Crystal; Symmetry; System; Method; Remark; Average volume per atom [Å³/atom]
Ti1 Zn1 Zr2; P4/mmm; -; PET-MAD-S 1.6 (machine-learned potential); doubtful: it relaxed to a cell whose proportions differ from the given one's by over 8%; 19.6
LuCu4In; F-43m; +2.4% biaxial strain in the (001) plane; r2SCAN+SOC; -; 15.3
Ga4 Mn1; Im-3m; under 2 GPa pressure; MACE-MPA-0 (machine-learned potential); -; 17.5
Hf3Ge3N8; R-3m; -; SevenNet-0 (machine-learned potential); -; 11.8